First-principles data

Formula & Space group & System & Method & Result \\
\hline
A15 Ti3Ir (1 1 0) surface & - & - & r2SCAN+rVV10 & WF 3.42 eV \\
La4YTe7 & Cm & - & r2SCAN+rVV10 & density 6.01 g/cc; ΔE vs. competing phases 31 meV/atom; cohesive energy Ec 5.04 eV atom⁻¹; DOS at the Fermi level 0.17 per eV per atom \\
MgIn2N2 & R-3m & Ni_i & r2SCAN, against HSE06's band edges & donor ionisation energy (EC − ED) 0.52 eV; depth of the deepest CTL from the closest band edge 0.52 eV \\
Ir3Si5 & P21/c & interstitial Li & the study of a defect (r2SCAN, against HSE06's band edges) & mid-gap defect formation energy in the most favourable chemical-potential limit 0.26 eV; ΔEf of the interstitial (EF at mid-gap, μ of the pure element) -0.27 eV \\